Simulation summary

We ran DFT (LDA) on wurtzite Al0.75Sc0.25N with Zn on 18.8% of the cation sites and compensating vacancies on 6.25% of the N sites (stress-free, one quasi-random Al27Sc12Zn9N45 cell) and found that its stiffened longitudinal acoustic velocity along c is 7.59 km/s. When wurtzite AlN doped with 8.33% Sc on the cation sites ((0001) film, equibiaxial strain +3%, one SQS realization, cell contents Al44Sc4N48) is calculated with DFT-r2SCAN (remark: not checked against measurements), the stiffened longitudinal acoustic velocity along c is 9.83 km/s.